Crystal; Space group; Case; Theory; Remark; Result
orthorhombic Rb2PtTe2; Immm; -; DD-r2SCANH with spin-orbit coupling; -; computed band gap 1.96 eV
cubic Ni2Zn3Si; Fd-3m; -; r2SCAN meta-GGA; -; net magnetic moment 0.00 μB per atom
hexagonal WRu5(11-21) slab; P-62m; -; r2SCAN meta-GGA; -; surface energy 3.14 J/m²
orthorhombic TiVO4; C2221; -; HSE06 hybrid DFT; -; computed band gap 2.21 eV
monoclinic Zr5Ge2; C2/c; -; r2SCAN meta-GGA; -; "density 6.76 g/cm³; energy above competing phases 107 meV/atom; cohesive energy 5.76 eV/atom; states at Fermi level 0.74 per eV per atom"
monoclinic Al15BC8S8; C2; -; r2SCANh; -; net magnetic moment 0.00 μB per atom
K5Bi4; C2/m; (20-1) surface; r2SCAN+rVV10; perhaps lowered by a distortion; surface energy 0.26 J/m²
tetragonal SrPr4Sn15; P4/mmm; -; OFR2; -; "density 7.58 g/cm³; states at Fermi level 0.56 per eV per atom"
Cu4MnTe4; C2/m; -; r2SCAN meta-GGA; -; volume 22.4 Å³ per atom
orthorhombic YCu4Si2(041) slab; Cmmm; -; r2SCAN meta-GGA; -; work function 4.20 eV
Ba6Mn5O16; Cmce; -; r2SCAN+rVV10; -; computed band gap 2.31 eV
rhombohedral Mg2InTaO6; R3; -; HSE06 with spin-orbit coupling where it matters, over all directions; -; mean electron effective mass 1.19 electron masses
6-MnP4; P-1; interstitial H; r2SCAN meta-GGA; -; "binding energy of one added H atom -0.71 eV; volume that one added H atom takes up 6.0 Å³; change of the cell's net moment with one H atom added 1 μB"
tetragonal RbErTe4; P4/nbm; -; HSE06 hybrid DFT; 4f levels left out; "computed least direct gap 1.60 eV; computed band gap with spin-orbit coupling 0.61 eV"
Zr6ON; R32; -; r2SCAN meta-GGA; -; formation energy -1.28 eV per atom
triclinic YMoN2; P-1; -; r2SCAN meta-GGA; -; net magnetic moment 0.00 μB per atom
cubic Zr4Co2N; Fd-3m; -; r2SCAN meta-GGA; -; "shear modulus 81 GPa; Young's modulus 206 GPa"
triclinic Zr7O8N4; P1; interstitial Cl atom (Cl(i)); r2SCAN meta-GGA; with the framework broken; binding energy of one added Cl atom -2.88 eV
BaSb2O6; P-31m; interstitial H; the study of a defect (r2SCAN, against HSE06's band edges, with one trapped carrier's self-interaction removed); -; defect's formation energy in mid-gap, under the growth that favours it 0.06 eV
tetragonal MgSnP2; I-42d; -; r2SCAN meta-GGA; -; electronic permittivity by r2SCAN 8.09
rhombohedral CsNdS2; R-3m; -; r2SCAN+rVV10; 4f moments left out; net magnetic moment 0.00 μB per atom
monoclinic Zn2GeSiN4; P21; -; HSE06 hybrid DFT; -; "complexity factor of the electrons in HSE06 1; electron mass in HSE06, in the lightest direction 0.29 mₑ; electron mass in HSE06, in the heaviest direction 0.30 mₑ; least vertical distance from the electrons' band to the next, near its edge, in HSE06 2.38 eV; assured complexity factor of the electrons in HSE06 1; assured density-of-states mass of the electrons in HSE06 0.29 mₑ"
Ca2Hf7O16; R-3; (11-23) surface; r2SCAN meta-GGA; -; surface energy 1.08 J/m²
monoclinic Ba24Cr7WO48; Cm; -; r2SCAN meta-GGA; -; net magnetic moment 0.00 μB per atom